Formula  Symmetry  Functional  Result
Cu3Au-type PaIr₃  -  r2SCAN meta-GGA  compression modulus 275 GPa
rhombohedral Ag₃Al₄  R-3m  r2SCAN+D4, for the best-conducting or the mean polarisation  energy of the lowest-lying plasmon mode for the most conducting or the mean polarization 11.39 eV
hexagonal Ti₂SiN  P6₃/mmc  r2SCAN, with independent particles  film extinction coefficient at 365 nm 2.73; n (film, λ = 365 nm) 2.29
hexagonal GdPd₂Al₃  P6/mmm  r2SCAN meta-GGA  compression modulus 121 GPa